crystal, symmetry, theory, result
Ti2RhPtCu2Al2, P-4m2, r2SCAN meta-GGA, colour CIELAB (L*) 75; colour CIELAB (a*) 3; colour CIELAB (b*) 9; colour CIELAB (C*) 10
MgZr4Au5, P4/mmm, r2SCAN meta-GGA, width of hyperbolic range 0.00 eV; mean interband ε2 from 800 to 2500 nm 31
Cu3Pd4Hf2, C2/m, r2SCAN meta-GGA, energy of formation -0.53 eV per atom
Ni6Ca3Ge2, Im-3m, r2SCAN meta-GGA, field gradient Vzz (Ca) 3.52 ×10²¹ V/m²; field gradient's asymmetry (Ca) 0.00; quadrupole coupling size (Ca) 3.47 MHz; highest NQR line (Ca) 0.744 MHz; field gradient Vzz (Ni) -3.14 ×10²¹ V/m²; field gradient's asymmetry (Ni) 0.13
ZnAg6Sr2, P-3m1, r2SCAN meta-GGA, energy of formation -0.17 eV per atom
In2Sc6N, Fm-3m, r2SCAN meta-GGA, plasma frequency 2.36 eV; rms Fermi velocity 2.30 ×10⁵ m/s; resistivity times mean free path 21.4 ×10⁻¹⁶ Ω m²; spin polarisation of current 34 %
MgBaSiO4, P63, r2SCAN shifted to the HSE06 gap, onset of direct absorption at 1 per μm 6.71 eV; calculated onset above band gap 0.81 eV; onset of direct absorption at 10 per μm 7.22 eV; direct absorption at 589 nm 0.00 per μm; efficiency of an ideal solar cell 0.5 μm thick by direct absorption 0.0 %
Ir2RhFe5, I4/mmm, r2SCAN meta-GGA, unscreened plasma energy of free electrons 4.75 eV; least unscreened plasma energy over polarisations 4.66 eV; lowest plasmon 20.05 eV; sunlight absorbed by an opaque piece 40 %; daylight through a 10 nm film 19 %; width of hyperbolic range 0.00 eV